* triclinic NiSe₆Br₂ (#2), on the lattice of PdSe6Br2: r²SCAN+rVV10 mean nearest-neighbor separation 2.318 angstrom, mean distance between the nickel site and the 4 closest atoms 2.314 angstrom
* tetragonal RhAl (rhodium aluminide) (#123): SOGGA DOS near E_F (about ±0.4 eV) 0.344 states/eV per atom, highest zone-center phonon frequency of the computed cell 348.8 cm^-1
* monoclinic TaNbMoSi₆ (#3): r2SCAN mean distance between the molybdenum site and the 10 closest atoms 2.667 angstrom
* orthorhombic LaLu₃Se₄F₄ (#44): PBEsol direction-averaged hole mass m_h (harmonic mean) 0.496 m0, modulus of rigidity (Hill average) 48.80 GPa, Hill-averaged Young's modulus 125.5 GPa, Poisson's ratio (Voigt–Reuss–Hill average) 0.286, polycrystalline longitudinal sound velocity 4.468 km s⁻¹
* orthorhombic SrAgZn₂Ga (#44): WC atomic volume 21 A^3/atom
* tetragonal Ti₄WCo₃ (#123): LDA E_form -0.3 eV atom⁻¹
* tetragonal Ca₃PtO₄ (#139): PBEsol atomic volume 13 A^3/atom
* monoclinic InGaAl₄P₂As₄ (#8), +2% biaxial strain in the (100) plane: PET-MAD-S 1.6+D3(BJ) (machine-learned potential) atomic volume 23 A^3/atom
* monoclinic CsRb₂InBr₃Cl (#6), -0.8% biaxial strain in the (001) plane: SevenNet-l3i5 (machine-learned potential) atomic volume 42 A^3/atom
* orthorhombic ordered Ba₁.₅Sr₀.₅CoPdN (#69): r2SCAN DOS near E_F (about ±0.4 eV) 0.443 states/eV per atom, highest zone-center phonon frequency of the computed cell 832.9 cm^-1
* monoclinic MoP₂ (molybdenum diphosphide) (#12): HISS DOS near E_F (about ±0.2 eV) 0.112 states/eV per atom, modulus of rigidity (Hill average) 146.7 GPa, Hill-averaged Young's modulus 358.4 GPa, Poisson's ratio (Voigt–Reuss–Hill average) 0.222, polycrystalline longitudinal sound velocity 8.138 km s⁻¹, transverse wave speed c_T in a polycrystalline solid 4.867 km s⁻¹
* BaPbF6 (R-3m): PET-MAD-S 1.6 (machine-learned potential) E_form -3.0 eV atom⁻¹